Crystal & Case & Functional & Result \\
\hline
wurtzite aluminum nitride & substitutional selenium impurity at the nitrogen site (Se_N), site fraction 1/24 & DFT (r2SCAN) & lattice constant a 3.142 Å; lattice constant c 5.062 Å; mean distance from the doped site to its 4 nearest neighbours 2.321 Å; change in volume per atom 4.024 % \\
rock-salt scandium monosulfide & substitutional carbon impurity at the sulfur site (C_S), site fraction 1/16 & DFT-LDA & density of states within about 0.4 eV of the Fermi level 0.535 states/eV per atom \\